formula  space group  theory  result
C21H14N2O2  P-1  r²SCAN+rVV10  mean Bader atomic volume of carbon 10.5 Å³; mean Bader atomic volume of hydrogen 6.1 Å³; mean Bader atomic volume of oxygen 16.9 Å³; mean Bader atomic volume of nitrogen 11.2 Å³
CuRuLa₂  P2₁/m  DFT-r2SCAN  mean Bader atomic volume of lanthanum 24.3 Å³; mean Bader atomic volume of ruthenium 26.5 Å³; mean Bader atomic volume of copper 21.6 Å³
TaCs₅S₄Br₂  Amm2  r²SCAN+rVV10  mean Bader atomic volume of cesium 39.5 Å³; mean Bader atomic volume of tantalum 15.0 Å³; mean Bader atomic volume of sulfur 39.6 Å³; mean Bader atomic volume of bromine 44.6 Å³
Sc2CoAg  P4/mmm  DFT-r2SCAN  mean Bader atomic volume of scandium 11.5 Å³; mean Bader atomic volume of cobalt 22.0 Å³; mean Bader atomic volume of silver 26.0 Å³